Computed values

Lu$_{2}$Ni$_{3}$Si$_{5}$ in Ibam, r2SCAN structure, axes c < a < b by r2SCAN+SOC + Boltzmann transport with a constant mean free path (remark: the same calculation in r2SCAN missed its lab check) → ordinary R$_{H}$ (B ∥ a, B → 0, 295 K) 6.99 ×10⁻¹⁰ m³/C, ordinary Hall coefficient for B ∥ b and ω$_{cτ}$ ≪ 1 at 295 K (R$_{H}$ < 0 for electrons) 8.12 ×10⁻¹⁰ m³/C, initial slope dρ_H/dB of the ordinary Hall resistivity at 295 K for B ∥ c (negative if electron-like) 9.59 ×10⁻¹⁰ m³/C, orientation-averaged normal Hall coefficient at 295 K (low field, negative for n-type conduction) 8.23 ×10⁻¹⁰ m³/C
Pd$_{5}$HgSe in P4/mmm, r2SCAN structure by HSE06 + Boltzmann transport with a constant mean free path (remark: the same calculation in r2SCAN missed its lab check; a component's sign depends on the scattering that is assumed) → ordinary R$_{H}$ (B ∥ a, B → 0, 295 K) 9.99 ×10⁻¹⁰ m³/C, initial slope dρ_H/dB of the ordinary Hall resistivity at 295 K for B ∥ c (negative if electron-like) 0.191 ×10⁻¹⁰ m³/C, orientation-averaged normal Hall coefficient at 295 K (low field, negative for n-type conduction) 6.72 ×10⁻¹⁰ m³/C
La$_{7}$Rh$_{3}$ in P6$_{3}$mc, r2SCAN structure by HSE06 + Boltzmann transport with a constant relaxation time (remark: the same calculation in r2SCAN missed its lab check on Hall coefficients for a constant mean free path) → ordinary R$_{H}$ (B ∥ a, B → 0, 295 K) 5.49 ×10⁻¹⁰ m³/C, initial slope dρ_H/dB of the ordinary Hall resistivity at 295 K for B ∥ c (negative if electron-like) 16.7 ×10⁻¹⁰ m³/C, orientation-averaged normal Hall coefficient at 295 K (low field, negative for n-type conduction) 9.23 ×10⁻¹⁰ m³/C
D022 Al3Nb in I4/mmm by RPBE + Boltzmann transport with electron-phonon scattering (remark: the same calculation in r2SCAN missed its lab check on Hall coefficients for a constant mean free path; the functionals disagree on the Hall coefficient's sign) → ordinary R$_{H}$ (B ∥ a, B → 0, 295 K) -47.9 ×10⁻¹⁰ m³/C, initial slope dρ_H/dB of the ordinary Hall resistivity at 295 K for B ∥ c (negative if electron-like) 114 ×10⁻¹⁰ m³/C, orientation-averaged normal Hall coefficient at 295 K (low field, negative for n-type conduction) 6.20 ×10⁻¹⁰ m³/C
LaNiC2 in Amm2, r2SCAN structure, axes a < b < c by LAK + Boltzmann transport with a constant relaxation time (remark: the same calculation in r2SCAN missed its lab check on Hall coefficients for a constant mean free path; a component's sign depends on the scattering that is assumed; so anisotropic that a polycrystal's value can lie far from the mean) → ordinary R$_{H}$ (B ∥ a, B → 0, 295 K) 5.46 ×10⁻¹⁰ m³/C, ordinary Hall coefficient for B ∥ b and ω$_{cτ}$ ≪ 1 at 295 K (R$_{H}$ < 0 for electrons) -0.470 ×10⁻¹⁰ m³/C, initial slope dρ_H/dB of the ordinary Hall resistivity at 295 K for B ∥ c (negative if electron-like) -0.637 ×10⁻¹⁰ m³/C, orientation-averaged normal Hall coefficient at 295 K (low field, negative for n-type conduction) 1.45 ×10⁻¹⁰ m³/C
Pd$_{5}$Pb$_{3}$ in C2/c, r2SCAN structure, axes c < b < a by LAK + Boltzmann transport with a constant mean free path (remark: the same calculation in r2SCAN missed its lab check) → orientation-averaged normal Hall coefficient at 295 K (low field, negative for n-type conduction) -0.143 ×10⁻¹⁰ m³/C
NaAuIn$_{2}$ in Cmcm, r2SCAN structure, axes a < c < b by HSE06 + Boltzmann transport with a constant mean free path (remark: the same calculation in r2SCAN missed its lab check; the mean Hall coefficient's sign depends on the scattering that is assumed) → ordinary R$_{H}$ (B ∥ a, B → 0, 295 K) -0.025 ×10⁻¹⁰ m³/C, ordinary Hall coefficient for B ∥ b and ω$_{cτ}$ ≪ 1 at 295 K (R$_{H}$ < 0 for electrons) 1.17 ×10⁻¹⁰ m³/C, initial slope dρ_H/dB of the ordinary Hall resistivity at 295 K for B ∥ c (negative if electron-like) 1.78 ×10⁻¹⁰ m³/C, orientation-averaged normal Hall coefficient at 295 K (low field, negative for n-type conduction) 0.978 ×10⁻¹⁰ m³/C
Sc4BCl6 in Pbam, r2SCAN structure, axes c < a < b by HSE06 + Boltzmann transport with a constant mean free path (remark: the same calculation in r2SCAN missed its lab check; so anisotropic that a polycrystal's value can lie far from the mean) → ordinary R$_{H}$ (B ∥ a, B → 0, 295 K) -24.4 ×10⁻¹⁰ m³/C, ordinary Hall coefficient for B ∥ b and ω$_{cτ}$ ≪ 1 at 295 K (R$_{H}$ < 0 for electrons) -24.5 ×10⁻¹⁰ m³/C, initial slope dρ_H/dB of the ordinary Hall resistivity at 295 K for B ∥ c (negative if electron-like) -317 ×10⁻¹⁰ m³/C, orientation-averaged normal Hall coefficient at 295 K (low field, negative for n-type conduction) -122 ×10⁻¹⁰ m³/C
ZrBeSi in P63/mmc, r2SCAN structure by r2SCAN + Boltzmann transport with a constant relaxation time (remark: this method missed its lab check on Hall coefficients for a constant mean free path) → ordinary R$_{H}$ (B ∥ a, B → 0, 295 K) -11.6 ×10⁻¹⁰ m³/C, initial slope dρ_H/dB of the ordinary Hall resistivity at 295 K for B ∥ c (negative if electron-like) -38.9 ×10⁻¹⁰ m³/C, orientation-averaged normal Hall coefficient at 295 K (low field, negative for n-type conduction) -20.7 ×10⁻¹⁰ m³/C
BiPdSe in P213, r2SCAN structure by r2SCAN + Boltzmann transport with a constant mean free path (remark: this method missed its lab check; the mean Hall coefficient's sign depends on the scattering that is assumed) → ordinary Hall coefficient R$_{0}$ in the weak-field limit at 295 K (negative for electron-like carriers) 8.00 ×10⁻¹⁰ m³/C
hexagonal Pd$_{2}$Si, r2SCAN structure by PBEsol + Boltzmann transport with a constant relaxation time (remark: the same calculation in r2SCAN missed its lab check on Hall coefficients for a constant mean free path; the mean Hall coefficient's sign depends on the scattering that is assumed) → ordinary R$_{H}$ (B ∥ a, B → 0, 295 K) 2.23 ×10⁻¹⁰ m³/C, initial slope dρ_H/dB of the ordinary Hall resistivity at 295 K for B ∥ c (negative if electron-like) -7.28 ×10⁻¹⁰ m³/C, orientation-averaged normal Hall coefficient at 295 K (low field, negative for n-type conduction) -0.938 ×10⁻¹⁰ m³/C
skutterudite NiP$_{3}$, r2SCAN structure by PBEsol + Boltzmann transport with a constant mean free path (remark: the same calculation in r2SCAN missed its lab check) → ordinary Hall coefficient R$_{0}$ in the weak-field limit at 295 K (negative for electron-like carriers) 1.03 ×10⁻¹⁰ m³/C
ZrP$_{2}$ in Pnma, r2SCAN structure, axes b < a < c by r2SCAN+SOC + Boltzmann transport with a constant relaxation time (remark: the same calculation in r2SCAN missed its lab check on Hall coefficients for a constant mean free path; the mean Hall coefficient's sign depends on the scattering that is assumed; so anisotropic that a polycrystal's value can lie far from the mean) → ordinary R$_{H}$ (B ∥ a, B → 0, 295 K) 25.3 ×10⁻¹⁰ m³/C, ordinary Hall coefficient for B ∥ b and ω$_{cτ}$ ≪ 1 at 295 K (R$_{H}$ < 0 for electrons) -27.1 ×10⁻¹⁰ m³/C, initial slope dρ_H/dB of the ordinary Hall resistivity at 295 K for B ∥ c (negative if electron-like) 5.09 ×10⁻¹⁰ m³/C, orientation-averaged normal Hall coefficient at 295 K (low field, negative for n-type conduction) 1.11 ×10⁻¹⁰ m³/C
In$_{3}$S$_{4}$ in Fd-3m, r2SCAN structure by LAK + Boltzmann transport with a constant mean free path (remark: the same calculation in r2SCAN missed its lab check) → ordinary Hall coefficient R$_{0}$ in the weak-field limit at 295 K (negative for electron-like carriers) -9.02 ×10⁻¹⁰ m³/C
vulcanite CuTe in Pmmn, r2SCAN structure, axes a < b < c by r2SCAN+SOC + Boltzmann transport with a constant mean free path (remark: the same calculation in r2SCAN missed its lab check; without dispersion, so weakly bound layers or chains may lie too far apart; the lattice has imaginary phonons at 295 K in one or more functionals; so anisotropic that a polycrystal's value can lie far from the mean; numerically unsure, as it hardly conducts in one direction) → ordinary R$_{H}$ (B ∥ a, B → 0, 295 K) 0.269 ×10⁻¹⁰ m³/C, ordinary Hall coefficient for B ∥ b and ω$_{cτ}$ ≪ 1 at 295 K (R$_{H}$ < 0 for electrons) -1.53 ×10⁻¹⁰ m³/C, initial slope dρ_H/dB of the ordinary Hall resistivity at 295 K for B ∥ c (negative if electron-like) 1.06 ×10⁻¹⁰ m³/C, orientation-averaged normal Hall coefficient at 295 K (low field, negative for n-type conduction) -0.068 ×10⁻¹⁰ m³/C
Ca$_{3}$Al$_{2}$Ge$_{2}$ in Immm, r2SCAN structure, axes a < b < c by r2SCAN + Boltzmann transport with a constant relaxation time (remark: this method missed its lab check on Hall coefficients for a constant mean free path; a component's sign depends on the scattering that is assumed; so anisotropic that a polycrystal's value can lie far from the mean) → ordinary R$_{H}$ (B ∥ a, B → 0, 295 K) 3.16 ×10⁻¹⁰ m³/C, ordinary Hall coefficient for B ∥ b and ω$_{cτ}$ ≪ 1 at 295 K (R$_{H}$ < 0 for electrons) -0.870 ×10⁻¹⁰ m³/C, initial slope dρ_H/dB of the ordinary Hall resistivity at 295 K for B ∥ c (negative if electron-like) 4.68 ×10⁻¹⁰ m³/C, orientation-averaged normal Hall coefficient at 295 K (low field, negative for n-type conduction) 2.32 ×10⁻¹⁰ m³/C
LuPtP in P-6m2, r2SCAN structure by r2SCAN+SOC + Boltzmann transport with a constant mean free path (remark: the same calculation in r2SCAN missed its lab check; the lattice has imaginary phonons at 295 K in one or more functionals; a component's sign depends on the scattering that is assumed) → ordinary R$_{H}$ (B ∥ a, B → 0, 295 K) -0.490 ×10⁻¹⁰ m³/C, initial slope dρ_H/dB of the ordinary Hall resistivity at 295 K for B ∥ c (negative if electron-like) 9.59 ×10⁻¹⁰ m³/C, orientation-averaged normal Hall coefficient at 295 K (low field, negative for n-type conduction) 2.87 ×10⁻¹⁰ m³/C
TaBe$_{12}$ in I4/mmm, r2SCAN structure by PBEsol + Boltzmann transport with a constant mean free path (remark: the same calculation in r2SCAN missed its lab check) → ordinary R$_{H}$ (B ∥ a, B → 0, 295 K) 1.34 ×10⁻¹⁰ m³/C, initial slope dρ_H/dB of the ordinary Hall resistivity at 295 K for B ∥ c (negative if electron-like) 1.25 ×10⁻¹⁰ m³/C, orientation-averaged normal Hall coefficient at 295 K (low field, negative for n-type conduction) 1.31 ×10⁻¹⁰ m³/C
BaZn$_{2}$Sn$_{2}$ in P4/nmm, r2SCAN structure by HSE06 + Boltzmann transport with a constant relaxation time (remark: the same calculation in r2SCAN missed its lab check on Hall coefficients for a constant mean free path; may not be converged; so anisotropic that a polycrystal's value can lie far from the mean) → ordinary R$_{H}$ (B ∥ a, B → 0, 295 K) 3.67 ×10⁻¹⁰ m³/C, initial slope dρ_H/dB of the ordinary Hall resistivity at 295 K for B ∥ c (negative if electron-like) 0.669 ×10⁻¹⁰ m³/C, orientation-averaged normal Hall coefficient at 295 K (low field, negative for n-type conduction) 2.67 ×10⁻¹⁰ m³/C
CaGa$_{2}$ in P6$_{3}$/mmc, r2SCAN structure by LAK + Boltzmann transport with a constant relaxation time (remark: the same calculation in r2SCAN missed its lab check on Hall coefficients for a constant mean free path; the mean Hall coefficient's sign depends on the scattering that is assumed) → ordinary R$_{H}$ (B ∥ a, B → 0, 295 K) 56.9 ×10⁻¹⁰ m³/C, initial slope dρ_H/dB of the ordinary Hall resistivity at 295 K for B ∥ c (negative if electron-like) 27.2 ×10⁻¹⁰ m³/C, orientation-averaged normal Hall coefficient at 295 K (low field, negative for n-type conduction) 47.0 ×10⁻¹⁰ m³/C
Rh$_{5}$Ga$_{2}$As in Pbam, r2SCAN structure, axes c < a < b by LAK + Boltzmann transport with a constant mean free path (remark: the same calculation in r2SCAN missed its lab check) → ordinary R$_{H}$ (B ∥ a, B → 0, 295 K) 0.552 ×10⁻¹⁰ m³/C, ordinary Hall coefficient for B ∥ b and ω$_{cτ}$ ≪ 1 at 295 K (R$_{H}$ < 0 for electrons) 0.555 ×10⁻¹⁰ m³/C, initial slope dρ_H/dB of the ordinary Hall resistivity at 295 K for B ∥ c (negative if electron-like) 1.44 ×10⁻¹⁰ m³/C, orientation-averaged normal Hall coefficient at 295 K (low field, negative for n-type conduction) 0.848 ×10⁻¹⁰ m³/C
tetragonal TiBe$_{12}$, r2SCAN structure by PBEsol + Boltzmann transport with a constant relaxation time (remark: the same calculation in r2SCAN missed its lab check on Hall coefficients for a constant mean free path; so anisotropic that a polycrystal's value can lie far from the mean) → ordinary R$_{H}$ (B ∥ a, B → 0, 295 K) 1.95 ×10⁻¹⁰ m³/C, initial slope dρ_H/dB of the ordinary Hall resistivity at 295 K for B ∥ c (negative if electron-like) 6.17 ×10⁻¹⁰ m³/C, orientation-averaged normal Hall coefficient at 295 K (low field, negative for n-type conduction) 3.35 ×10⁻¹⁰ m³/C
CaMgPd in Pnma, r2SCAN structure, axes b < a < c by PBEsol + Boltzmann transport with a constant relaxation time (remark: the same calculation in r2SCAN missed its lab check on Hall coefficients for a constant mean free path) → ordinary R$_{H}$ (B ∥ a, B → 0, 295 K) -2.28 ×10⁻¹⁰ m³/C, ordinary Hall coefficient for B ∥ b and ω$_{cτ}$ ≪ 1 at 295 K (R$_{H}$ < 0 for electrons) 0.366 ×10⁻¹⁰ m³/C, initial slope dρ_H/dB of the ordinary Hall resistivity at 295 K for B ∥ c (negative if electron-like) -0.998 ×10⁻¹⁰ m³/C, orientation-averaged normal Hall coefficient at 295 K (low field, negative for n-type conduction) -0.971 ×10⁻¹⁰ m³/C
Pd$_{3}$In in Pm-3m, r2SCAN structure by r2SCAN + Boltzmann transport with a constant mean free path (remark: this method missed its lab check; the mean Hall coefficient's sign depends on the scattering that is assumed) → ordinary Hall coefficient R$_{0}$ in the weak-field limit at 295 K (negative for electron-like carriers) 0.713 ×10⁻¹⁰ m³/C
YRhSn in P-62m, r2SCAN structure by r2SCAN+SOC + Boltzmann transport with a constant mean free path (remark: the same calculation in r2SCAN missed its lab check; a component's sign depends on the scattering that is assumed; so anisotropic that a polycrystal's value can lie far from the mean) → ordinary R$_{H}$ (B ∥ a, B → 0, 295 K) -0.220 ×10⁻¹⁰ m³/C, initial slope dρ_H/dB of the ordinary Hall resistivity at 295 K for B ∥ c (negative if electron-like) 11.5 ×10⁻¹⁰ m³/C, orientation-averaged normal Hall coefficient at 295 K (low field, negative for n-type conduction) 3.70 ×10⁻¹⁰ m³/C
TaPtTe5 in Cmcm, r2SCAN structure, axes a < b < c by PBEsol + Boltzmann transport with a constant mean free path (remark: the same calculation in r2SCAN missed its lab check; without dispersion, so weakly bound layers or chains may lie too far apart; so anisotropic that a polycrystal's value can lie far from the mean) → ordinary R$_{H}$ (B ∥ a, B → 0, 295 K) 9.06 ×10⁻¹⁰ m³/C, ordinary Hall coefficient for B ∥ b and ω$_{cτ}$ ≪ 1 at 295 K (R$_{H}$ < 0 for electrons) 8.66 ×10⁻¹⁰ m³/C, initial slope dρ_H/dB of the ordinary Hall resistivity at 295 K for B ∥ c (negative if electron-like) 8.47 ×10⁻¹⁰ m³/C, orientation-averaged normal Hall coefficient at 295 K (low field, negative for n-type conduction) 8.73 ×10⁻¹⁰ m³/C
Y$_{5}$Ge$_{3}$ in P6$_{3}$/mcm, r2SCAN structure by r2SCAN+SOC + Boltzmann transport with a constant mean free path (remark: the same calculation in r2SCAN missed its lab check) → ordinary R$_{H}$ (B ∥ a, B → 0, 295 K) -12.4 ×10⁻¹⁰ m³/C, initial slope dρ_H/dB of the ordinary Hall resistivity at 295 K for B ∥ c (negative if electron-like) -22.5 ×10⁻¹⁰ m³/C, orientation-averaged normal Hall coefficient at 295 K (low field, negative for n-type conduction) -15.8 ×10⁻¹⁰ m³/C
Mg3TiNi2 in Fd-3m, r2SCAN structure by LAK + Boltzmann transport with a constant relaxation time (remark: the same calculation in r2SCAN missed its lab check on Hall coefficients for a constant mean free path) → ordinary Hall coefficient R$_{0}$ in the weak-field limit at 295 K (negative for electron-like carriers) 3.55 ×10⁻¹⁰ m³/C
AlB2-type NbB2 in P6/mmm, r2SCAN structure by PBEsol + Boltzmann transport with a constant mean free path (remark: the same calculation in r2SCAN missed its lab check) → ordinary R$_{H}$ (B ∥ a, B → 0, 295 K) -1.47 ×10⁻¹⁰ m³/C, initial slope dρ_H/dB of the ordinary Hall resistivity at 295 K for B ∥ c (negative if electron-like) -0.709 ×10⁻¹⁰ m³/C, orientation-averaged normal Hall coefficient at 295 K (low field, negative for n-type conduction) -1.22 ×10⁻¹⁰ m³/C
KAu$_{3}$Sn$_{3}$ in Pmmn, r2SCAN structure, axes a < b < c by LAK + Boltzmann transport with a constant relaxation time (remark: the same calculation in r2SCAN missed its lab check on Hall coefficients for a constant mean free path) → ordinary R$_{H}$ (B ∥ a, B → 0, 295 K) 3.18 ×10⁻¹⁰ m³/C, ordinary Hall coefficient for B ∥ b and ω$_{cτ}$ ≪ 1 at 295 K (R$_{H}$ < 0 for electrons) -1.36 ×10⁻¹⁰ m³/C, initial slope dρ_H/dB of the ordinary Hall resistivity at 295 K for B ∥ c (negative if electron-like) -2.67 ×10⁻¹⁰ m³/C, orientation-averaged normal Hall coefficient at 295 K (low field, negative for n-type conduction) -0.282 ×10⁻¹⁰ m³/C
KSn$_{2}$ in P6$_{3}$/mmc, r2SCAN structure by HSE06 + Boltzmann transport with a constant relaxation time (remark: the same calculation in r2SCAN missed its lab check on Hall coefficients for a constant mean free path) → ordinary R$_{H}$ (B ∥ a, B → 0, 295 K) 0.244 ×10⁻¹⁰ m³/C, initial slope dρ_H/dB of the ordinary Hall resistivity at 295 K for B ∥ c (negative if electron-like) -4.17 ×10⁻¹⁰ m³/C, orientation-averaged normal Hall coefficient at 295 K (low field, negative for n-type conduction) -1.23 ×10⁻¹⁰ m³/C
Cu$_{2}$Cd Laves phase in P6$_{3}$/mmc, r2SCAN structure by PBEsol + Boltzmann transport with a constant relaxation time (remark: the same calculation in r2SCAN missed its lab check on Hall coefficients for a constant mean free path) → ordinary R$_{H}$ (B ∥ a, B → 0, 295 K) -2.11 ×10⁻¹⁰ m³/C, initial slope dρ_H/dB of the ordinary Hall resistivity at 295 K for B ∥ c (negative if electron-like) -1.68 ×10⁻¹⁰ m³/C, orientation-averaged normal Hall coefficient at 295 K (low field, negative for n-type conduction) -1.97 ×10⁻¹⁰ m³/C